## cubic perovskite RbMgCl₃
r2SCAN+D3(BJ)-ATM results
static dielectric constant: 8

## AlSiCN (P3m1), -1.2% biaxial strain in the (0001) plane
PBEsol results
static dielectric constant: 10

## Cu2GaBS4 (I-4)
r2SCAN+D4 results
static dielectric constant: 9

## Na₃AgAu₂C₆ (C2/m)
PBEsol results
remark: doubtful
static dielectric constant: 7

## brookite (TiO₂), +1.6% uniaxial strain along [001], other dimensions held
PBEsol results
static dielectric constant: 71
observed: unstrained TiO2 (brookite, Pbca): static permittivity 80 (natural mineral sample)

## LiHg2AlSe4 (I-4), +3% biaxial strain in the (110) plane, other dimensions held
PBEsol results
remark: doubtful
static dielectric constant: 16

## AgAlSeS (Cc)
PBEsol results
static dielectric constant: 9

## Cs₃KAu₂P₂ (Pm)
r2SCAN+D3(BJ)-ATM results
remark: doubtful
static dielectric constant: 13

## CsRbCa₂AsSb (P4mm)
r2SCAN results
static dielectric constant: 11

## KSc2BiO6 (R3), at 8 GPa
PBEsol results
static dielectric constant: 14

## CsLi2AsBr6 (R-3)
r2SCAN results
static dielectric constant: 11

## Cd₂AlNO₂ (Cmc2₁)
r2SCAN+D3(BJ) results
remark: doubtful
static dielectric constant: 10